With r2SCAN meta-GGA, we obtain for W3Ni (P4/nmm) a calculated band gap of 0.00 eV.
Calculations on TiInC (No. 123) with r2SCAN meta-GGA yield a magnetic moment of 0.00 Bohr magnetons per atom.
With HSE06 hybrid DFT, we obtain for BeAl2GeN4 (Pc) a calculated minimum direct band gap of 5.36 eV, a density of 4.07 g/cm3 and an energy relative to competing phases of 18 meV/atom.
With r2SCAN meta-GGA, we obtain for CsSiNH4F14 (P1) a density of 2.56 g/cm3 and an E_coh per atom of 3.42 eV per atom.
Calculations on Sc3Se3S (No. 8) with r2SCAN+rVV10 yield an average volume per atom of 21.8 Å3/atom.
Calculations on the (010) surface of Th4AuAs3 (Cmcm) with r2SCAN+rVV10 yield a work function of 3.03 eV.
With r2SCAN meta-GGA, we obtain for MnCo3Ni4Si4 (P63/mmc) a heat of formation of -0.37 eV per atom.
Calculations on Fe3Ga5O12 (No. 187) with r2SCAN meta-GGA yield a shear modulus of 71 GPa and a tensile modulus of 191 GPa.